First-principles data

Ni3Sn-type InTi₃, (0001) surface, 7.1 Å film by PBEsol → work function Φ 4.26 eV
In4AlP4Sb (Cm) by PBE → formation energy per atom -0.24 eV atom⁻¹
tetragonal ordered Sc₀.₅In₀.₅N (I4₁/amd), (0 0 1) surface, 9.1 Å film by WC (remark: doubtful: it includes the strain energy of another functional's geometry) → specific surface energy 1.09 J m-2
trigonal MoTaCN (P3m1), substitutional antimony impurity at the tantalum site (Sb_{Ta}) (site 3 of 3), 16.7% Sb by PBEsol → D(E) averaged from about 0.4 eV below to about 0.4 eV above E_F 0.360 states/eV per atom
triclinic Sn₂Pb₂S₃Se (P1), neutral sulfur antisite on the selenium site (S_{Se}), 32-atom cell by HSE06 (remark: doubtful: the step to a band edge, which was taken from another method's bands, may not hold here) → calculated energy separation between the highest filled and lowest empty states 0.000 eV
tetragonal ordered AlAs₀.₅P₀.₅ (P-4m2) by PET-MAD-S 1.6+D3(BJ) (machine-learned potential) → ΔH_mix relative to AlAs (F-43m) and AlP (F-43m) 7.368 meV per atom
tetragonal ordered W₀.₂₅Mo₀.₇₅ (P4/mmm) by PBE → unit-cell parameter a 3.166 Å, unit-cell parameter c 6.334 Å, D_calc 12.34 g/cc, nearest-neighbor distance averaged over all atoms 2.741 Å, minimum nearest-neighbour distance 2.740 Å
In6PAs3Sb2 (Cm), Sn substituting for In (site 2 of 6), 1 in 12 by PBEsol → unit-cell parameter a 5.798 Å, unit-cell edge length b 5.764 Å, unit-cell parameter c 17.57 Å, mean dopant-site bond length (CN = 5) 2.874 Å, per-atom volume change ΔV/V_0 0.774 %
Zn3CdTe4 (P-43m) by PET-MAD-S 1.6 (machine-learned potential) → largest normal-mode wavenumber at the simulation cell's Brillouin-zone center 174.1 cm-1, ΔH_mix relative to CdTe (F-43m) and ZnTe (F-43m) 10.36 meV per atom
PdCuSn2 (R3) by r²SCAN → formation energy per atom -0.24 eV atom⁻¹
orthorhombic ReMo₃S₈ (Pmm2) by PBE+D3(BJ) → unit-cell parameter a 3.133 Å, unit-cell edge length b 12.04 Å, unit-cell parameter c 5.449 Å
orthorhombic ordered Hf₀.₅Ti₀.₅Si₂ (Amm2), (0 1 0) surface, 5.4 Å film by r²SCAN → D(E) averaged from about 0.2 eV below to about 0.2 eV above E_F 0.777 states/eV per atom
cubic GaAuLi₂ (F-43m) by WC → D(E) averaged from about 0.4 eV below to about 0.4 eV above E_F 0.294 states/eV per atom
tetragonal BiCuOTe (P4/nmm), (1 0 0) surface, 8.0 Å film by PBE+D3(BJ) → valence band maximum below the vacuum level 3.71 eV
4Hb-TaSe₂ (P6₃/mmc), sheet, 4 layers by PBE+D3(BJ) → nearest-neighbor distance averaged over all atoms 2.594 Å, distance between the outermost atomic planes 21.77 Å, average interlayer distance d 6.135 Å
rhombohedral AlGaIn₂O₆ (R3), substitutional zinc impurity at the gallium site (Zn_{Ga}), 1 in 4 by PBE (remark: doubtful) → net spin magnetization integrated over the cell 1 μB